{"compound": "Ag3InGa3", "space_group": "P63/mmc", "system": "(0001) surface, 7.1 Å film", "method": "SG4", "remark": "doubtful", "density of states within about 0.2 eV of the Fermi level [states/eV per atom]": 0.418}
{"compound": "Pd2NiAu", "space_group": "P4/mmm", "method": "DFT-PBEsol", "density of states within about 0.2 eV of the Fermi level [states/eV per atom]": 1.114, "mean Fermi velocity [10⁵ m/s]": 2.805, "spin polarisation near the Fermi level [%]": -67.02, "shear modulus (Hill average) [GPa]": 58.31, "Young's modulus (Hill average) [GPa]": 159.2, "elastic constant C11 [GPa]": 272.2}
{"compound": "SnFe3", "system": "(10-10) surface slab, ≈9 Å thick, Sn → Pb substitution at the outermost Sn sites", "method": "HSE03", "density of states within about 0.2 eV of the Fermi level [states/eV per atom]": 0.338, "spin polarisation near the Fermi level [%]": -29.97, "largest spin moment on one atom [μB]": 3.039}
{"compound": "Sn2ZnY", "system": "(100) surface slab, ≈9 Å thick, Sn → In substitution at the outermost Sn sites", "method": "DFT-PBEsol", "density of states within about 0.2 eV of the Fermi level [states/eV per atom]": 0.549}
{"compound": "Pd3AuZn", "space_group": "C2/c", "system": "(001) surface, 9.0 Å film", "method": "DFT-PBEsol", "density of states within about 0.2 eV of the Fermi level [states/eV per atom]": 0.576}
{"compound": "Pt5Rh2Mo2", "space_group": "C2/m", "method": "DFT-HSE06", "density of states within about 0.2 eV of the Fermi level [states/eV per atom]": 0.617}
{"compound": "Zr4RhGe", "space_group": "I422", "method": "DFT-r2SCAN", "density of states within about 0.2 eV of the Fermi level [states/eV per atom]": 0.919}
{"compound": "MgCu3Zn2", "system": "(10-10) film, about 11 Å thick", "method": "DFT-HSE06", "density of states within about 0.2 eV of the Fermi level [states/eV per atom]": 0.292}